Calculated properties

compound & case & functional & remark & result \\
\hline
bare θ-TaN(0001), ending in Ta & surface Ta atom (bonded to H and 3 N; level with the adsorbate-free surface's top heavy atom; one of 2 alike) beside reacted SiMe3(NMe2) (split into C4H12NSi (on Ta), CH2 (on Ta) and H (on Ta)), surface concentration Γ = 1.12 nm⁻² & r2SCAN+rVV10 & the surface is metastable, as it has a lower form; other products may be lower & length of the Ta–H bond 1.99 Å; shortest Ta–N bond length 2.23 Å; longest Ta–N bond length 2.24 Å \\
(100)-oriented Si$_{0.5}$Ge$_{0.5}$ in the 2×1 dimer reconstruction with one chemisorbed H at every dimer atom & Ta atom (bonded to H and 5 Cl) of intact adsorbed TaCl5, surface concentration Γ = 0.82 nm⁻² & r2SCAN+rVV10 & one random arrangement of the alloy & length of the Ta–H bond 1.99 Å; shortest Ta–Cl bond length 2.26 Å; longest Ta–Cl bond length 2.34 Å; vertical offset Δz from the highest non-H atom of the pre-adsorption surface 3.2 Å \\